Calculated properties

aluminum nitride (AlN) (P63mc), Cd substituting for Al at a c-type threading screw dislocation (TSD), Burgers vector [0001], line along [0001], lowest core structure found, one defect per 10.0 Å of line
functional: HSE06 on r2SCAN geometries
remark: the same calculation in r2SCAN missed its lab check in Si
binding energy to the dislocation (positive = attractive) at a Fermi level 1.8 eV above the VBM: 3.04 eV
binding energy to the dislocation (positive = attractive) at a Fermi level 3.94 eV above the VBM: 2.78 eV

Si (Fd-3m), interstitial Zr at the perfect screw dislocation, Burgers vector 1/2⟨110⟩, line along ⟨110⟩, core structure: glide set, reconstructed with a double period, one defect per 15.4 Å of line
functional: DFT-r2SCAN
remark: this method missed its lab check
dislocation binding energy with the Fermi level at the middle of the band gap, positive if attractive, defect charge +1 in the bulk and 0 at the dislocation core: 1.73 eV
defect–dislocation interaction energy at defect charge q = +1, with attraction counted as positive: 1.51 eV
defect–dislocation interaction energy at defect charge q = 0, with attraction counted as positive: 1.98 eV

GaP (F-43m), interstitial H at the Ga core of the Lomer edge dislocation, Burgers vector 1/2⟨110⟩, line along ⟨110⟩, glide plane (001), core structure: 5/7 ring, one defect per 15.4 Å of line
functional: HSE06 on r2SCAN geometries
remark: the same calculation in r2SCAN missed its lab check in Si; includes the potential of a charged line, which depends on the cell; the crystal between the cell's cores is strongly sheared
binding energy to the dislocation (positive = attractive) at a Fermi level 0.5 eV above the VBM: 1.70 eV
binding energy to the dislocation (positive = attractive) at a Fermi level 1.59 eV above the VBM: 1.13 eV

silicon carbide (SiC) (F-43m), interstitial fluorine at the 90° Shockley partial with an silicon core, Burgers vector 1/6⟨112⟩, line along ⟨110⟩, glide plane (111), core structure: glide set, with the double-period reconstruction, one defect per 12.3 Å of line
functional: DFT-r2SCAN
remark: this method missed its lab check in Si
defect–dislocation interaction energy at defect charge q = +1, with attraction counted as positive: 4.25 eV
defect–dislocation interaction energy at defect charge q = -1, with attraction counted as positive: 2.36 eV

carbon (C) (Fd-3m), substitutional W on the C site at the 30° Shockley partial dislocation, Burgers vector 1/6⟨112⟩, line along ⟨110⟩, glide plane (111), core structure: glide set, with its core atoms paired along the line, one defect per 10.1 Å of line
functional: HSE06 on r2SCAN geometries
remark: the same calculation in r2SCAN missed its lab check in Si
dislocation binding energy with the Fermi level at the middle of the band gap, positive if attractive, defect charge 0 in the bulk and -2 at the dislocation core: 4.62 eV
defect–dislocation interaction energy at defect charge q = +2, with attraction counted as positive: 4.25 eV
defect–dislocation interaction energy at defect charge q = +1, with attraction counted as positive: 3.98 eV
defect–dislocation interaction energy at defect charge q = 0, with attraction counted as positive: 3.46 eV

indium phosphide (InP) (F-43m), Ge substituting for In at the P core of the Lomer edge dislocation, Burgers vector 1/2⟨110⟩, line along ⟨110⟩, glide plane (001), core structure: 5/7 ring, one defect per 16.7 Å of line
functional: dielectric-dependent r2SCAN hybrid on r2SCAN geometries
remark: the same calculation in r2SCAN missed its lab check in Si; includes the potential of a charged line, which depends on the cell; the crystal between the cell's cores is strongly sheared
defect–dislocation interaction energy at defect charge q = +1, with attraction counted as positive: 0.61 eV

aluminum arsenide (AlAs) (F-43m), Be_Al substitutional defect at a 30° Shockley partial with As core, Burgers vector 1/6⟨112⟩, line along ⟨110⟩, glide plane (111), core structure: glide set, with its core atoms paired along the line, one defect per 16.1 Å of line
functional: dielectric-dependent r2SCAN hybrid on r2SCAN geometries
remark: the same calculation in r2SCAN missed its lab check in Si; includes the potential of a charged line, which depends on the cell
defect–dislocation interaction energy at defect charge q = -1, with attraction counted as positive: 0.32 eV

tantalum (Ta) (Im-3m), substitutional Ir (Ta site) at the 1/2⟨111⟩ dislocation of screw character, Burgers vector 1/2⟨111⟩, line along ⟨111⟩, one defect per 8.5 Å of line
functional: DFT-PBEsol
remark: the same calculation in r2SCAN missed its lab check; only the best place tried, as it's hardly bound or is repelled
defect–dislocation binding energy, positive for attraction: -0.08 eV